{"formula": "VN(10-10) slab", "sg": "P63/mmc, no. 194", "case": "slab thickness = 9.5 Å", "xc": "PBE", "E_surf [J/m2]": 2.02}
{"formula": "PtP2SnSe6", "sg": "C2, no. 5", "xc": "r2SCAN", "effective mass of electrons [m_0]": 0.56}